DFT results

We ran r2SCAN on Tc2GdP2 (I4/mmm) and found that its Bader volume averaged over Gd sites is 16.7 Å³, its Bader volume averaged over Tc sites is 16.2 Å³ and its Bader volume averaged over P sites is 16.5 Å³. We ran r2SCAN on SnInY4C2 (P-6m2) and found that its ratio of absorption cross-section to particle volume for a small sphere suspended in water at wavelengths of 400 to 700 nm is 25 μm²/μm³ and its ratio of absorption cross-section to particle volume for a small sphere suspended in water at wavelengths of 700 to 1350 nm is 5.7 μm²/μm³.